{"formula": "MnGaSn", "sg": "I4/mmm", "xc": "r²SCAN", "net magnetic moment μ [Bohr magnetons per atom]": 0.0}
{"formula": "Y2Ga2Al", "sg": "C2/m", "xc": "r²SCAN", "net magnetic moment μ [Bohr magnetons per atom]": 0.1}